MgCo in Fd-3m, (311) surface by r2SCAN meta-GGA → γ_surf 1.42 J m-2
CaIrIn₂ in No. 63, (1 7 0)-oriented surface by r2SCAN meta-GGA → γ_surf 0.92 J m-2